DFT results

LDA predicts that the (110) facet of cubic RuPdGa2 intermetallic (Fm-3m, no. 225) (8.5 Å thick) has a calculated energy band gap of 0.00 eV.
r²SCAN gives the (001) facet of monoclinic titanium tantalum niobium carbide (Ti2Ta2Nb2C3) (C2/m, no. 12) (7.2 Å thick) (remark: doubtful: it includes the strain energy of another functional's geometry) a surface energy σ of 2.53 J m-2.
PBEsol gives a (010) film of Pt5In (about 8 Å thick ({110} on the underlying cubic axes), with Rh for the outermost Pt) (remark: doubtful) a magnetization M of 0.03 μB per atom.
LDA predicts that a (100) thin film of PdAu2Sn6 intermetallic (with a thickness of about 10 Å, orientation given in the ordered crystal's own axes) (remark: doubtful) has a N(E) within ~0.2 eV of EF of 0.539 states/eV per atom.
r²SCAN predicts that a neutral Cd monovacancy (V(Cd)) (site 2 of 2) in monoclinic magnesium cadmium zinc telluride (Mg2Cd2ZnTe5) (Cm, no. 8) (40-atom host supercell, chemical potentials taken from the elemental phases) has a defect formation energy of 2.99 eV.
PBEsol predicts that the (100) facet of orthorhombic manganese aluminum boride (Mn3Al2B2) (Cmmm, no. 65) (5.7 Å thick) (remark: doubtful: the cells may differ in a second way, such as a distortion that only some of them made, so their differences needn't come from the stated change) has a magnetization M of 0.73 μB per atom.
HSE06 gives a neutral La vacancy in LaYGa2Al2 (P-3m1) (24-atom cell) a N(E) within ~0.4 eV of EF of 0.457 states/eV per atom.
vdW-DF2 gives the (0001) facet of hexagonal Mg2Ga intermetallic (P63/mmc, no. 194) (7.2 Å thick) (remark: doubtful) a N(E) within ~0.2 eV of EF of 0.584 states/eV per atom.
HSE06 gives Al substituting for Ga in YCu3Ga2 (P6/mmm) (1 in 12) a N(E) within ~0.4 eV of EF of 0.379 states/eV per atom.
r²SCAN predicts that an As-on-Sb substitution (As(Sb)) in rhombohedral gold antimonide (Au3Sb2) (R-3m, no. 166) (1-in-14 replacement) has a ΔE_sub of 0.40 eV.
MN15-L gives monoclinic Ba2SO5 (C2, no. 5) a calculated energy band gap of 2.00 eV.
When Al2O3 (phase not stated) is measured, the electron affinity is 1.35 eV. HSE06 gives the (100) facet of orthorhombic Al2O3 (alumina) (Cmc21, no. 36) (9.7 Å thick) a conduction band minimum below the vacuum level of 5.81 eV.